Mg2Rh in No. 15; GGA-PBEsol; aggregate compressional wave velocity VP 4.880 km s⁻¹; polycrystalline transverse sound velocity 2.237 km s⁻¹; elastic Debye temperature θD 296.4 K
Sc6Ru2Li3Ag in No. 107; GGA-PBEsol; aggregate compressional wave velocity VP 4.527 km s⁻¹; polycrystalline transverse sound velocity 2.586 km s⁻¹; elastic Debye temperature θD 321.5 K
V6Mo3ZnSn2 in No. 71; GGA-PBEsol; aggregate compressional wave velocity VP 5.410 km s⁻¹; polycrystalline transverse sound velocity 2.293 km s⁻¹; elastic Debye temperature θD 314.7 K
Zr2VGaN in No. 36; GGA-PBEsol; aggregate compressional wave velocity VP 6.365 km s⁻¹; polycrystalline transverse sound velocity 3.647 km s⁻¹; elastic Debye temperature θD 489.5 K
Hf3ZrMo6Cr2 in No. 160; GGA-PBEsol; aggregate compressional wave velocity VP 5.255 km s⁻¹; polycrystalline transverse sound velocity 2.511 km s⁻¹; elastic Debye temperature θD 328.2 K
V6Mo3MnCr2 in Cmmm; GGA-PBEsol; aggregate compressional wave velocity VP 6.635 km s⁻¹; polycrystalline transverse sound velocity 3.226 km s⁻¹; elastic Debye temperature θD 460.0 K
LiZrPdIn in No. 216; SevenNet-l3i5 (machine-learned potential); aggregate compressional wave velocity VP 4.340 km s⁻¹; polycrystalline transverse sound velocity 1.850 km s⁻¹; elastic Debye temperature θD 239.2 K
Mn2W in No. 12; GGA-PBEsol; aggregate compressional wave velocity VP 5.345 km s⁻¹; polycrystalline transverse sound velocity 2.593 km s⁻¹; elastic Debye temperature θD 373.7 K